Calculated properties

- Si2Cl6 on the Si-terminated (111) surface of NiSi2 precovered with 15.6 Ni/nm², lateral cell area: 1.15 nm²: optB88-vdW//rev-vdW-DF2 (remark: the same calculation in rev-vdW-DF2 missed its lab check on clean surfaces; it binds differently on the clean surface) change in adsorption energy from the clean surface (positive if weaker) -0.43 eV
- amorphous oxide of In and Ga in the atomic ratio 2:1, Ga atom (bonded to 4 O at 1.81 to 1.95 Å), defect-free quenched configuration #7: HSE06 on r²SCAN geometries (remark: such values missed their lab check; a learned potential made the glass; the sign means little, as η is near 1) quadrupole coupling C_Q of ⁷¹Ga -22.5 MHz
- the gas-phase abstraction GeCl4 + GeH3 → GeCl3 + GeH3Cl: ωB97X-D3(BJ) activation entropy at 298 K and 1 bar (from separated reactants, doublet path) -118.2 J/(mol K), zero-point contribution to the activation enthalpy (from separated reactants, doublet path) 2.4 kJ/mol
- α-quartz silica, Zr_Si–O_i pair, charge -1, spin 1/2, about C1 symmetry, nucleus: Si with 4 O at 1.59 to 1.63 Å, 2.92 Å from the atom with the most spin: HSE06 hybrid DFT (remark: the isotropic part lacks core polarization) isotropic ²⁹Si hyperfine coupling a 1.25 MHz, axial ²⁹Si hyperfine coupling b (A∥ = a + 2b) -0.44 MHz
- interstitial Mo in a-SiCN:H with 21 at.% H, defect charge +4, E_F at mid-gap, mean over cells (lowest-energy site in each): r2SCAN meta-GGA (remark: not checked against measurements; the glass is a bond-switching model; the guest binds to a flaw of the glass in some cells; the glass settled further in some cells) solution energy (against bulk Mo) 7.10 eV, solution energy (against a free Mo atom) 1.48 eV
- ScF3(100) surface at a six-coordinate site, reaction ScI* + 2 F* → Sc vacancy + ScF2I(g) at a top Sc atom (originally bonded to 6 F), A = 1.62 nm² per surface cell: RPBE//r²SCAN+rVV10 (remark: not checked against measurements; includes a rearrangement of the surface; the vacancy's form may be peculiar to r2SCAN+rVV10) desorption energy of the etch product 3.46 eV
- amorphous Ga-Zn oxide (Ga:Zn = 1:1), O atom (bonded to 1 Ga and 3 Zn; 2.73 Å from the defect) (the higher in coupling of 2 such) at an O vacancy (charge +2; the missing O was bonded to 2 Ga and 2 Zn; nearest metals Ga at 1.8 Å, Ga at 2.0 Å, Zn at 2.1 Å, Zn at 2.6 Å and Zn at 3.4 Å): r2SCAN meta-GGA (remark: such values missed their lab check; a learned potential made the glass) quadrupole coupling C_Q of ¹⁷O -2.56 MHz, field-gradient asymmetry η 0.80
- amorphous oxide of In and Zn in the atomic ratio 1:2, O atom (neighbours Zn at 1.95 Å (which has 4 O), In at 2.06 Å (5 O), In at 2.13 Å (4 O); 2.65 Å from the defect) at an O vacancy holding two H (charge 0; as two H on metals; the missing O was bonded to 2 In and 2 Zn; nearest metals Zn at 1.9 Å, In at 2.4 Å, Zn at 2.6 Å, In at 2.8 Å and Zn at 3.0 Å): r2SCAN meta-GGA (remark: such values missed their lab check; a learned potential made the glass; the sign means little, as η is near 1) quadrupole coupling C_Q of ¹⁷O 3.60 MHz, field-gradient asymmetry η 0.92
- amorphous oxide of Ga and Zn in the atomic ratio 5:1, Ga atom (bonded to 4 O at 1.79 to 1.86 Å), defect-free quenched configuration #7: HSE06 on r²SCAN geometries (remark: such values missed their lab check; a learned potential made the glass) quadrupole coupling C_Q of ⁷¹Ga -15.8 MHz
- isolated Mg adatom at the B-type step (triangular microfacet) on Ir(111): transition-state theory on r²SCAN+rVV10 (remark: this method missed its lab check on barriers; the program warned about an electronic state) rate per path of hopping on the terrace (25 °C) 1.3e+10 s⁻¹, rate per path of hopping on the terrace (100 °C) 3.9e+10 s⁻¹, rate per path of hopping on the terrace (250 °C) 1.4e+11 s⁻¹
- amorphous InGaZnO4 with 6.9 OH groups/nm², Mo atom (in F4HMoO; bonded to 4 F and O, and to 2 O of the surface) of the adsorbed product of the step O-MoF5* + H2O → O-MoF4(OH)* + HF (earlier: MoF6 binds at O-H and loses F as HF), coverage 0.86 × 10¹⁴ cm⁻²: PBEsol ΔSCF on r²SCAN+rVV10 geometries (remark: not checked against measurements; one small patch, and a learned potential made the glass; the surface is metastable, as it has a lower form; the product may have lower forms; less sure, as electrons probably drifted into a level that the hole pulls down; less sure for a transition metal in a compound) core-level Mo 3d5/2 binding-energy shift (relative to Mo bonded to 6 F in gaseous MoF6) -4.71 eV
- gas-phase protolysis Ir(CH2CHCHCH2)Cp + N2H4 → Ir(CH2CHCHCH2)(NH2NH) + CpH: ωB97M-V//ωB97X-D3(BJ) (remark: this method missed its lab check on transition metals' reaction enthalpies) reaction enthalpy at 298 K 155.1 kJ/mol, Gibbs energy of reaction at 100 °C and 1 bar 147.7 kJ/mol, Gibbs energy of reaction at 200 °C and 1 bar 145.4 kJ/mol, Gibbs energy of reaction at 300 °C and 1 bar 143.0 kJ/mol, Gibbs energy of reaction at 400 °C and 1 bar 140.7 kJ/mol
- hydroxylated wurtzite ZnO(0001), with 5.6 bridging OH per nm², etch step *Zn + *OH + HF(g) + HF(g) → *Zn-F + HF(g) + H2O(g) (HF turning OH into H2O, with a second HF as the proton's relay), 1.08 nm² cell: RPBE//r²SCAN+rVV10 (remark: not checked against measurements; a higher saddle may lie on the way; the polar slab has an unscreened field; the saddle covers only a later part of the step) activation barrier (from the start of the path) 0.16 eV, transition-state energy (relative to the separated reactants) -1.60 eV, overall barrier (largest rise from any state to a later one, desorption included) 1.27 eV
- clean Si(111)-2×2 with adatoms, reaction SiH2I2(g) → SiH2I* + I* (dissociative adsorption; SiH2I goes to the Si rest atom and I to the Si adatom) at an adatom and the nearest rest atom (bare Si and bare Si), 1.54 nm² cell: RPBE//r²SCAN+rVV10 (remark: r2SCAN+rVV10 missed its lab check on barriers) activation barrier (from the adsorbed state) 0.15 eV, transition-state energy (relative to the separated reactants) 0.30 eV, reverse barrier 1.83 eV, overall barrier (largest rise from any state to a later one) 0.30 eV
- non-crystalline In–Ga–Zn oxide with [In]:[Ga]:[Zn] = 3:2:1, In atom (bonded to 5 O and 1 H; to 5 O without the defect; 1.93 Å from the defect) at interstitial H (charge -1; as H on metal; nearest metals In at 1.8 Å, In at 1.9 Å, Ga at 2.9 Å, Ga at 3.0 Å and Ga at 3.1 Å): LAK on r²SCAN geometries (remark: such values missed their lab check, which had only other elements; a learned potential made the glass; usually not the lowest form at this charge; includes a lasting rearrangement of the glass) quadrupole coupling C_Q of ¹¹⁵In 196 MHz
- rutile tin dioxide [P4_2/mnm], Ca_Sn center, charge +1, spin 3/2, about Cs symmetry, nucleus: Sn with 6 O at 1.97 to 2.14 Å, 2.14 Å from the atom with the most spin: r²SCAN on HSE06 geometries (remark: the ground state is unsure; the isotropic part lacks core polarization) isotropic ¹¹⁹Sn hyperfine coupling a 43.3 MHz, axial ¹¹⁹Sn hyperfine coupling b (A∥ = a + 2b) 1.72 MHz
- [Ta(C5H9NO2)(OH)5](aq), octahedral, singlet, ligand bound by 1 carboxyl O, protonated at amine N; ligand, in any protonation state: L-prolinate: B3LYP-D4/C-PCM with no outer waters highest harmonic wavenumber 3834 cm-1
- bare (110)-oriented Mo, gain peak (mostly the C-H stretch of CH bonded to two C and Ru) in the infrared difference spectrum (after less before, reacting groups only, field normal to the surface, 20 cm-1 line width) of the step RuCp2 → Ru(C5H5)* + C5H5*, A_cell = 1.1 nm²: r²SCAN+rVV10 (remark: not checked against measurements; the product may have lower forms) infrared intensity gained (per cell, as that of one line of the same height) 2.2 km/mol
- La2Si2O7 (amorphous), reaction Si-O + CH3OH → Si-OCH3 + H-O of one molecule with one Si-O bond, at one 1.63 Å bond picked for a low transition state and for a low product, with the attacked Si bonded to 4 O, and the leaving O to 1 Si and 2 La at angles of 100° and 130° to the bond: PBE0-D3(BJ) on r²SCAN+rVV10 geometries (remark: barely checked against measurements; a learned potential made the glass; other bonds change too; probably about 0.2 eV too low, to judge by coupled cluster on molecules; the search is unsure in glasses with a metal; the highest of 2 saddles; includes the molecule's move from another atom, where it may react more easily) activation barrier (from the molecule's lowest state beside the bond) 0.25 eV
- bare β-Si3N4(0001), reaction AlMe2* → AlMe* + Me* (further dissociation; following AlMe3 → AlMe2* + Me*; the grafted Al is bonded to three N and one Si of the surface), lateral cell size 1.50 nm²: RPBE//r²SCAN+rVV10 (remark: not checked against measurements; a ligand had already left the adsorbed group, unlike in the equation; the starting fragment isn't quite the equation's) reaction energy 0.39 eV, reaction energy (to the product, at the best site found) -0.88 eV
- amorphous oxide of In and Ga in the atomic ratio 1:2, O atom (bonded to 1 In and 2 Ga; 3.84 Å from the defect) at an O vacancy holding one H (charge +1; as H on metal; the missing O was bonded to 2 Ga; nearest metals Ga at 1.8 Å, Ga at 2.0 Å, Ga at 2.7 Å, In at 3.3 Å and In at 3.6 Å): r2SCAN meta-GGA (remark: not checked against measurements; a learned potential made the glass; without the cell's charged background, about 0.2 eV higher per unit of positive charge; with the core hole its sign may differ) initial-state O 1s binding-energy shift (relative to its element's mean in the defect-free film) -0.16 eV, initial-state O 1s binding-energy shift (relative to the same atom without the defect) 0.05 eV
- hydrolysis of the Si–N bond in the SiCN cluster model SiF3-N(CH3)SiH3 by H2O in aqueous solution, 3 additional explicit water molecules, pure water, associative mechanism: r²SCAN-D4/SMD//B3LYP-D4 (remark: this method missed its lab check; no saddle was found, so a constrained structure stands in for it) Gibbs energy of the third transition state relative to the separated reactants (Si-N breaks, 25 °C) -21.1 kJ/mol
- tantalum arsenide (TaAs) [I4_1md], freestanding (001) thin film (t = 1.17 nm), non-symmetric slab, 8 layers of atoms, tantalum-terminated upper face decorated with ordered oxygen adatoms (8.4 nm⁻²), at 300 K, current parallel to the more resistive <100> axis in the film plane: PBEsol on rescaled r²SCAN geometries (remark: not checked against measurements; for the clean film: a lower magnetic state may have been missed) ratio to the clean film's ballistic conductance (along the same crystal direction) 0.692
- zinc-blende SiGe [F-43m], Cu_Si center, ordered alloy, total magnetic moment 1 μB for q = 0 and 0 μB for q = -1: r2SCAN meta-GGA (remark: the spin is unsure; this method missed its lab check) transition level above valence band (0/-1) 0.22 eV, transition level below conduction band (0/-1) 0.55 eV
- 2H-aluminum nitride, vanadium incorporated on the aluminum sublattice, total spin moment of 1 μB in the +1 charge state and 2 μB in the 0 charge state: HISS (remark: such values missed their lab check) emission width at 0 K (electron capture at charge +1) 0.69 eV, emission width at 0 K (hole capture at charge 0) 0.66 eV
- 4H-SiC [P63mc], Zn on Si's site, on the hexagonal site of Si, net spin 2 μB at charge 0 and 1 μB at charge -1, in a metastable form at charge 0 and -1: r2SCAN meta-GGA (remark: the spin is unsure; this method missed its lab check) transition level above valence band (0/-1) 0.48 eV, transition level below conduction band (0/-1) 2.12 eV
- monoclinic hafnium oxide [P2_1/c], Nb_Hf–Sr_Hf pair, charge 0, spin 1/2, about C1 symmetry, nucleus: Hf with 7 O at 2.02 to 2.46 Å, 2.03 Å from the atom with the most spin: HSE06 hybrid DFT (remark: this charge is never the stable one; the isotropic part lacks core polarization) principal ¹⁷⁷Hf hyperfine value (smallest in size) -22.6 MHz, principal ¹⁷⁷Hf hyperfine value (middle in size) -23.4 MHz, principal ¹⁷⁷Hf hyperfine value (largest in size) -25.8 MHz
- amorphous Ta2O5 with 4.7 OH groups/nm², O atom (in C6H15O3Ti; bonded to C and Ti; one of 2 alike) of the adsorbed product of the step O-Ti(OiPr)3* + H2O → O-Ti(OH)(OiPr)2* + iPrOH (earlier: Ti(OiPr)4 binds at O-H and loses OiPr as iPrOH), coverage 0.79 × 10¹⁴ cm⁻²: HSE06 ΔSCF on r²SCAN+rVV10 geometries (remark: its lab check passed, but had no case like this; one small patch, and a learned potential made the glass; the surface is metastable, as it has a lower form; the product may have lower forms) core-level O 1s binding energy (from the vacuum level of the adsorbate-free surface, calibrated to one measured line) 535.54 eV, core-level O 1s binding-energy shift (relative to the substrate's own line) 0.22 eV
- CH3CH2OH* decomposition to CH3CH2O* and H* on the (0001) face of ruthenium carrying 2.5 acetylacetonate groups per square nanometer, 1.59 nm² cell, acac: acetylacetonate: harmonic transition-state theory on r²SCAN+rVV10//rev-vdW-DF2 (remark: the same calculation in rev-vdW-DF2 missed its lab check on clean surfaces' barriers; the barrier may be too high, as the path starts above the reactants' lowest state; any barrier to entering the layer is left out) log10 of the reaction probability per collision from the gas (300 °C, if the layer doesn't block it) -2.4
- the reaction SiCl4* → SiCl3* + Cl* on Co/Si-terminated CoSi(100) precovered with 1.9 (EtCp) per nm², 1.56 nm² cell: r²SCAN+rVV10//rev-vdW-DF2 (remark: the same calculation in rev-vdW-DF2 missed its lab check on clean surfaces' barriers; any barrier to entering the layer is left out; DFT didn't follow the whole path; the slab's lower magnetic state isn't used) energy of the transition state relative to the gas-phase reactant -0.11 eV
- cobalt (Co) [P6_3/mmc], F bound to a monovacancy, FM spin configuration: PBEsol on rescaled RPBE geometries (remark: not checked against measurements) log10 of the vacancies per host atom needed to trap half of the F (100 °C) -42.7, log10 of the vacancies per host atom needed to trap half of the F (400 °C) -24.2, log10 of the vacancies per host atom needed to trap half of the F (800 °C) -15.6
- wz-ZnS with a cation-site Mg concentration of 33.3%, stress-free, Zn32Mg16S48 SQS supercell, one configuration: r2SCAN meta-GGA (remark: not checked against measurements) lattice constant a 3.879 Å, lattice constant c 6.326 Å